r²SCAN predicts that a Zn atom (neighbours O at 1.95, 1.99, 2.11 and 2.26 Å; nearest metal Ga at 3.04 Å; 3.37 Å from the defect) at an O vacancy (charge +2; the missing O was bonded to 2 Ga and 2 Zn; nearest metals Ga at 1.8 Å, Ga at 2.0 Å, Zn at 2.1 Å, Zn at 2.6 Å and Zn at 3.4 Å) in amorphous gallium-zinc oxide (1:1 Ga:Zn) (remark: not checked against measurements; a learned potential made the glass; without the cell's charged background, about 0.2 eV higher per unit of positive charge; with the core hole its sign may differ) has an initial-state Zn 1s core-level shift (CLS) from the mean Zn binding energy in the defect-free film of 0.82 eV and a Zn 1s binding energy shift in the initial-state approximation, relative to the same atom without the defect of 0.51 eV. r²SCAN predicts that a Zn atom (bonded to 4 O; to 5 O without the defect; 3.31 Å from the defect) at interstitial H (charge -1; as a hydroxyl; nearest metals Zn at 2.5 Å, Zn at 2.7 Å, In at 2.7 Å, In at 3.0 Å and In at 3.0 Å) in amorphous indium-zinc oxide (2:1 In:Zn) (remark: not checked against measurements; a learned potential made the glass; the structure isn't a minimum in HSE06; it may ionize in a larger cell; metals trap two of the electrons, and in HSE06 such forms are almost never as stable as charge +1; includes a lasting rearrangement of the glass; without the cell's charged background, about 0.2 eV higher per unit of positive charge; with the core hole its sign may differ) has an initial-state Zn 1s core-level shift (CLS) from the mean Zn binding energy in the defect-free film of -0.06 eV and a Zn 1s binding energy shift in the initial-state approximation, relative to the same atom without the defect of 0.04 eV. r²SCAN gives a Zn atom (bonded to 4 O; 2.62 Å from the defect) at interstitial H (charge -1; as a hydroxyl; nearest metals Zn at 2.5 Å, Zn at 2.6 Å, Zn at 2.7 Å, In at 2.9 Å and Zn at 3.2 Å) in amorphous indium-zinc oxide (1:1 In:Zn) (remark: not checked against measurements; a learned potential made the glass; it may ionize in a larger cell; metals trap two of the electrons, and in HSE06 such forms are almost never as stable as charge +1; without the cell's charged background, about 0.2 eV higher per unit of positive charge; with the core hole its sign may differ) an initial-state Zn 1s core-level shift (CLS) from the mean Zn binding energy in the defect-free film of -0.05 eV and a Zn 1s binding energy shift in the initial-state approximation, relative to the same atom without the defect of -0.49 eV. r²SCAN gives a Zn atom (with a share of the trapped electrons; neighbours O at 1.93, 1.99 and 2.15 Å; nearest metal Zn at 2.36 Å; 2.96 Å from the defect) at interstitial H (charge -1; as a hydroxyl; nearest metals Zn at 2.2 Å, Zn at 2.5 Å, Zn at 2.6 Å, In at 2.8 Å and In at 2.9 Å) in amorphous indium-zinc oxide (1:2 In:Zn) (remark: not checked against measurements; a learned potential made the glass; it may ionize in a larger cell; metals trap two of the electrons, and in HSE06 such forms are almost never as stable as charge +1; without the cell's charged background, about 0.2 eV higher per unit of positive charge; with the core hole its sign may differ) an initial-state Zn 1s core-level shift (CLS) from the mean Zn binding energy in the defect-free film of 0.23 eV and a Zn 1s binding energy shift in the initial-state approximation, relative to the same atom without the defect of -0.07 eV. r²SCAN gives a Zn atom (bonded to 4 O; 2.31 Å from the defect) at interstitial H (charge +1; as a hydroxyl; nearest metals Zn at 2.3 Å, Zn at 2.5 Å, Ga at 2.6 Å, Zn at 2.8 Å and Ga at 2.9 Å) in amorphous gallium-zinc oxide (1:2 Ga:Zn) (remark: not checked against measurements; a learned potential made the glass; includes a lasting rearrangement of the glass; without the cell's charged background, about 0.2 eV higher per unit of positive charge; with the core hole its sign may differ) an initial-state Zn 1s core-level shift (CLS) from the mean Zn binding energy in the defect-free film of 0.11 eV and a Zn 1s binding energy shift in the initial-state approximation, relative to the same atom without the defect of 0.06 eV. r²SCAN gives a Zn atom (bonded to 4 O; to 5 O without the defect; 3.74 Å from the defect) at an O vacancy (charge +2; the missing O was bonded to 2 Ga and 1 Zn; nearest metals Ga at 2.0 Å, Ga at 2.3 Å, Ga at 2.6 Å, Zn at 2.7 Å and In at 3.4 Å) in amorphous In-Ga-Zn-O (In:Ga:Zn = 1:4:1) (remark: not checked against measurements; a learned potential made the glass; includes a lasting rearrangement of the glass; without the cell's charged background, about 0.2 eV higher per unit of positive charge; with the core hole its sign may differ) an initial-state Zn 1s core-level shift (CLS) from the mean Zn binding energy in the defect-free film of 0.42 eV and a Zn 1s binding energy shift in the initial-state approximation, relative to the same atom without the defect of 0.23 eV. r²SCAN predicts that a Zn atom (bonded to 5 O; 2.54 Å from the defect) at interstitial H (charge +1; as a hydroxyl; nearest metals Ga at 2.4 Å, Zn at 2.5 Å, Ga at 2.8 Å, Zn at 2.9 Å and Ga at 3.1 Å) in amorphous In-Ga-Zn oxide (In:Ga:Zn = 3:2:1) (remark: not checked against measurements; a learned potential made the glass; without the cell's charged background, about 0.2 eV higher per unit of positive charge; with the core hole its sign may differ) has an initial-state Zn 1s core-level shift (CLS) from the mean Zn binding energy in the defect-free film of -0.01 eV and a Zn 1s binding energy shift in the initial-state approximation, relative to the same atom without the defect of 0.07 eV. r²SCAN gives a Zn atom (bonded to 4 O; 2.27 Å from the defect) at interstitial H (charge -1; as a hydroxyl; nearest metals Zn at 2.3 Å, Zn at 2.4 Å, Zn at 2.5 Å, In at 2.9 Å and Zn at 2.9 Å) in amorphous In-Ga-Zn-O (In:Ga:Zn = 5:1:6) (remark: not checked against measurements; a learned potential made the glass; it may ionize in a larger cell; metals trap two of the electrons, and in HSE06 such forms are almost never as stable as charge +1; includes a lasting rearrangement of the glass; without the cell's charged background, about 0.2 eV higher per unit of positive charge; with the core hole its sign may differ) an initial-state Zn 1s core-level shift (CLS) from the mean Zn binding energy in the defect-free film of 0.13 eV and a Zn 1s binding energy shift in the initial-state approximation, relative to the same atom without the defect of -0.29 eV. r²SCAN predicts that a Zn atom (bonded to 5 O; to 4 O without the defect; 3.52 Å from the defect) at an O vacancy holding one H (charge -1; as H on metal; the missing O was bonded to 2 In and 1 Zn; nearest metals In at 1.5 Å, In at 1.8 Å, Zn at 2.1 Å, Ga at 3.3 Å and Zn at 3.5 Å) in a-InGaZnO4 at a low density of 5.24 g/cm³ (remark: not checked against measurements; a learned potential made the glass; it may ionize in a larger cell; metals trap two of the electrons, and in HSE06 such forms are almost never as stable as charge +1; without the cell's charged background, about 0.2 eV higher per unit of positive charge; with the core hole its sign may differ) has an initial-state Zn 1s core-level shift (CLS) from the mean Zn binding energy in the defect-free film of 0.00 eV and a Zn 1s binding energy shift in the initial-state approximation, relative to the same atom without the defect of -0.09 eV. r²SCAN predicts that a Zn atom (bonded to 5 O; 2.92 Å from the defect) at interstitial H (charge -1; as a hydroxyl; nearest metals Zn at 2.4 Å, Zn at 2.9 Å, In at 2.9 Å, Zn at 2.9 Å and In at 3.0 Å) in amorphous indium-zinc oxide (1:3 In:Zn) (remark: not checked against measurements; a learned potential made the glass; it may ionize in a larger cell; metals trap two of the electrons, and in HSE06 such forms are almost never as stable as charge +1; includes a lasting rearrangement of the glass; without the cell's charged background, about 0.2 eV higher per unit of positive charge; with the core hole its sign may differ) has an initial-state Zn 1s core-level shift (CLS) from the mean Zn binding energy in the defect-free film of -0.40 eV and a Zn 1s binding energy shift in the initial-state approximation, relative to the same atom without the defect of 0.09 eV. r²SCAN gives a Zn atom (with a share of the trapped electrons; neighbours O at 1.96, 2.02 and 2.03 Å; nearest metal Zn at 2.51 Å; 2.81 Å from the defect) at interstitial H (charge -1; as a hydroxyl; nearest metals Zn at 2.3 Å, Zn at 2.3 Å, Zn at 2.6 Å, Zn at 2.7 Å and In at 2.8 Å) in amorphous In-Ga-Zn-O (In:Ga:Zn = 1:3:6) (remark: not checked against measurements; a learned potential made the glass; metals trap two of the electrons, and in HSE06 such forms are almost never as stable as charge +1; without the cell's charged background, about 0.2 eV higher per unit of positive charge; with the core hole its sign may differ) an initial-state Zn 1s core-level shift (CLS) from the mean Zn binding energy in the defect-free film of 0.67 eV and a Zn 1s binding energy shift in the initial-state approximation, relative to the same atom without the defect of 0.76 eV. r²SCAN gives a Zn atom (bonded to 5 O; to 4 O without the defect; 3.76 Å from the defect) at an O vacancy (charge +2; the missing O was bonded to 2 In and 2 Zn; nearest metals Zn at 1.8 Å, In at 2.6 Å, Zn at 2.6 Å, In at 2.7 Å and In at 3.4 Å) in amorphous In-Ga-Zn oxide (In:Ga:Zn = 2:1:3) (remark: not checked against measurements; a learned potential made the glass; includes a lasting rearrangement of the glass; without the cell's charged background, about 0.2 eV higher per unit of positive charge; with the core hole its sign may differ) an initial-state Zn 1s core-level shift (CLS) from the mean Zn binding energy in the defect-free film of 0.03 eV and a Zn 1s binding energy shift in the initial-state approximation, relative to the same atom without the defect of -0.14 eV.